First-principles data

## Al2GeC [P63/mmc]
r2SCAN results
shear modulus: 79 GPa
Young's modulus: 197 GPa

## palladium copper gold boride Pd6Cu4Au6B [Im-3m]
r2SCAN results
shear modulus: 42 GPa
Young's modulus: 116 GPa